Calculated properties

SiHCl3 on the Si-terminated (112) surface of tetragonal WSi2 bearing 4.8 CH3 species per nm², 1.24 nm² of surface per periodic cell; rev-vdW-DF2; max. Cl-Si bond length (adsorbate): 2.05 angstrom; silicon–hydrogen bond length in the adsorbate: 1.48 angstrom